Simulation summary

diffusion of the interstitial O along the coincidence interface of Al-terminated θ-CuAl2(001) with N-terminated WC-type TaN(0001), 3:15 lattice match, 15° rotation, strains of 0.1% and -3.7% in TaN; r²SCAN (remark: this method missed its lab check; an idealized interface); energy barrier to migration along [010]: 2.30 eV; energy barrier to migration along [1̄00]: 2.30 eV; excess migration barrier over bulk for the easiest direction: 0.94 eV; migration barrier in the easiest direction minus the bulk's, plus the segregation energy: 0.09 eV
amorphous indium zinc oxide with an atomic In:Zn ratio of 1:1, In atom (bonded to 5 O; 2.59 Å from the defect) at interstitial H (charge -1; as a hydroxyl; nearest metals Zn at 2.5 Å, Zn at 2.5 Å, In at 2.6 Å, In at 2.9 Å and In at 3.1 Å); r²SCAN (remark: not checked against measurements; a learned potential made the glass; it may ionize in a larger cell; metals trap two of the electrons, and in HSE06 such forms are almost never as stable as charge +1; includes a lasting rearrangement of the glass; without the cell's charged background, about 0.2 eV higher per unit of positive charge; with the core hole its sign may differ); initial-state In 1s binding energy relative to the average for indium in the defect-free film: 0.13 eV; defect-induced initial-state shift in the In 1s binding energy of the same atom: 0.16 eV
indium gallium zinc oxide (space group P2/m, no. 10), Hf-Zn pair (Hf_In–Zn_Ga), Ga and Zn ordered in rows, charge +1, spin 1/2, on the In site with 6 O at a mean 2.19 Å, about Cs symmetry, nucleus: Zn with 4 O at 1.96 to 1.99 Å, part of the defect, 2.64 Å from the atom with the most spin; r2SCAN on HSE06 geometries (remark: the isotropic part lacks core polarization); isotropic hyperfine coupling constant of ⁶⁷Zn: -12.5 MHz; b(⁶⁷Zn) (hyperfine convention A∥ = a + 2b): 2.36 MHz
V_O in amorphous Sn-Zn-O (Sn:Zn = 2:1 at. ratio), O site with 2 Sn + 1 Zn neighbours, averaged over 5 sites; HSE06 (remark: a learned potential made the glass; not checked against measurements); minimum activation energy for a single vacancy jump, charge state +2: 0.69 eV
H interstitial in an amorphous In-Mg mixed oxide (In:Mg = 5:1 by moles of metal), 145-atom cell, configuration 2; DD-PBE0 (remark: a learned potential made the glass; the activation energy is too high, to judge by measurements on In-Ga-Zn oxides); effective long-range hopping barrier with the deepest site as energy zero, charge +1: 1.50 eV
RuF₅ on Zn-precovered Ru(0001) (15.7 Zn/nm²), cell cross-section 1.02 nm^2; rev-vdW-DF2 (remark: this method missed its lab check on clean surfaces; an adsorbed state may be short-lived; it may split as it lands); ΔE_ads (negative for stable adsorption): -2.86 eV; adsorption energy relative to that on the clean surface (positive = destabilized): 1.57 eV
Ta4N3 (space group I4/mmm), Zr on Ta's site, vacancy-ordered rock-salt structure, the lowest of the inequivalent sites; r²SCAN (remark: not checked against measurements; the ideal crystal is unstable in this method); solution energy of Zr relative to bulk Zr and bulk Ta: -1.34 eV
HCHO on the methylcyclopentadienyl-modified Rh(111) slab (initial MeCp surface density 1.9 per nm²), cell cross-section 1.57 nm^2; r2SCAN+rVV10//rev-vdW-DF2 (remark: the same calculation in rev-vdW-DF2 missed its lab check on clean surfaces; the slab's lower magnetic state isn't used; the clean surface's cell may differ in width); adsorption energy relative to that on the clean surface (positive = destabilized): 0.07 eV